DFT results

Mg4In2N [I41/amd] | MACE-MPA-0 (machine-learned potential) | average volume per atom 18.2 Å³/atom
NbMo2 [P-3m1] | mBEEF | DOS within ~0.2 eV of E_F 0.580 states/eV per atom
AuInBi [C2/m], As substituting for Bi, 1 in 8 | DFT (r2SCAN) | DOS within ~0.4 eV of E_F 0.357 states/eV per atom
(001)-oriented Ti2V2C3 surface [C2/m], 9.9 Å film | DFT (PBEsol) | surface energy 2.64 J/m^2
CaMg2Cu2 [C2/m] | hybrid DFT (HSE06) | DOS within ~0.2 eV of E_F 0.359 states/eV per atom
Mg8Ag2In [Imm2], Sn substituting for In, 1 in 4 | DFT (PBEsol) | substitutional energy -0.20 eV
Ru2CoAl2 [I4/mmm] | DFT (PBEsol) | lattice constant a 3.054 angstrom | c 14.03 angstrom | D_calc 8.000 g/cm³ | mean NN distance 2.516 angstrom | separation of the closest pair of atoms 2.495 angstrom
ZrRu3C [R-3m] | DFT (r2SCAN) | DOS within ~0.4 eV of E_F 0.310 states/eV per atom
VMo2TaS8 [Pmm2], neutral Mo monovacancy (v_Mo) (site 2 of 2), 24-atom cell, from the pure elements | r2SCAN+D3(BJ) (remark: doubtful: the cell, or its vacuum, may be too small for this result) | defect formation enthalpy ΔH_f 5.07 eV
MgGa2S2Te2 [P1] | MACE-MPA-0 (machine-learned potential) | polycrystalline shear modulus in the Voigt-Reuss-Hill approximation 16.39 GPa | polycrystalline Young's modulus (Hill) 42.14 GPa | maximum zone-centre vibrational frequency of the computational cell 310.9 cm^-1 | polycrystalline Poisson's ratio ν (Hill average) 0.286 | longitudinal wave velocity of the polycrystalline aggregate 3.668 km/s | speed of sound (shear waves, polycrystal) 2.010 km/s
Zn6S5Te [C2], neutral S monovacancy (V_S) (site 3 of 3), 36-atom cell, from the pure elements | PET-OMat-S (machine-learned potential) | defect formation enthalpy ΔH_f 3.16 eV
(11-20)-oriented Hf2TaC2N surface [P3m1], 4.8 Å film | optB88-vdW | theoretical band gap 0.00 eV
(11-20)-oriented Pd3Ge4 surface [R-3m], 7.9 Å film | DFT (r2SCAN) | mean NN distance 2.474 angstrom | slab thickness between the outermost nuclei 6.334 angstrom | separation of the closest pair of atoms 2.418 angstrom
SrCaSi4 [P-3m1], Sc atom occupying a Ca lattice site (Sc_Ca), 1 in 4 | DFT (r2SCAN) | DOS within ~0.4 eV of E_F 0.216 states/eV per atom
ZrTiSnSe6 [P3m1], In atom occupying a Sn lattice site (In_Sn), 1 in 4 | rev-vdW-DF2 | DOS within ~0.4 eV of E_F 0.334 states/eV per atom
Ba2Y2Ge2O [I4/mmm] | DFT (r2SCAN) | lattice constant a 4.702 angstrom | c 17.48 angstrom
CdI2-type cobalt(II) bromide, 2D sheet, 2 layers | hybrid DFT (HSE06) | net spin moment 1.00 μ_B/atom
V2AgO6 [P-1], neutral O vacancy (site 3 of 3), 36-atom cell | r2SCAN0 | theoretical widest gap in the density of states around E_F 1.228 eV | theoretical gap between the highest occupied and lowest unoccupied levels 1.092 eV | total magnetization of the cell 2 μ_B | highest spin magnetic moment among all atomic sites 0.593 μ_B
(110)-oriented BaSrAgBi surface [F-43m], 11.5 Å film | PET-OMat-S (machine-learned potential) | surface energy 0.40 J/m^2
ZrReSe4, 2D sheet | DFT (r2SCAN) | DOS within ~0.4 eV of E_F 0.463 states/eV per atom
(100)-oriented Na2LiPSe4 surface [I-4], 14.2 Å film | DFT (PBEsol) | surface energy 0.22 J/m^2
Mg6CuGaO8 [P4/mmm] | MS-B86bl | DOS within ~0.4 eV of E_F 0.046 states/eV per atom
Y3Cu2In3 [P-62m], (10-10) surface, 12.9 Å film | HSE03 (remark: doubtful: it includes the strain energy of another functional's geometry) | surface energy 1.32 J/m^2
Lu2ZrO5, (001) slab, about 11 Å thick (on the ordered crystal's own axes), with Y for the outermost Lu | vdW-DF2 | electron affinity χ 1.42 eV